DFT results

Formula; Symmetry; Case; Functional; K_0 [GPa]; experiment
LiAlTiO4; Imma; -; r2SCAN meta-GGA; 153; -
Al2 Mg1 Pd2; P3̄m1, no. 164; -; r2SCAN meta-GGA; 115; -
Cs2NaLaH6; Fm-3m; -; DFT (PBE); 14; -
Ru1 S1 Se1; P2₁3, no. 198; -; r2SCAN meta-GGA; 164; -
fcc chromium dihydride; -; spin-unpolarized; DFT (PBE); 196; -
Tl2SnF6; Fm-3m; -; r2SCAN+rVV10; 25; -
B2 V2 Zr1; Cmmm, no. 65; -; DFT (PBE); 183; -
F6 Ni1 Sr1; R3̄m, no. 166; -; r2SCAN+rVV10; 74; -
LiSrAs; P63/mmc; -; r2SCAN meta-GGA; 43; -
NiO (nickel(II) oxide); Fm3̄m, no. 225; -; r2SCAN+U; 213; bulk modulus 190 GPa (rocksalt)
Br3 Cu2 Tl1; Cc, no. 9; -; r2SCAN+rVV10; 30; -
CoPS (cobalt phosphosulfide); P2₁/c, no. 14; spin-unpolarized; r2SCAN meta-GGA; 156; -
Y2ScH3Te3; P-6m2; -; r2SCAN+rVV10; 77; -
O4 Pb1 Tl1 V1; Ama2, no. 40; -; r2SCAN meta-GGA; 33; -
Al11 Ho3; Immm, no. 71; -; DFT (PBE); 76; -
Ce1 Ir2 Sn2; P4/nmm, no. 129; -; r2SCAN meta-GGA; 135; -